Mg$_6$TeSO$_{12}$ (R$\bar{3}$, No. 148) / GGA-PBEsol / static permittivity: 9.8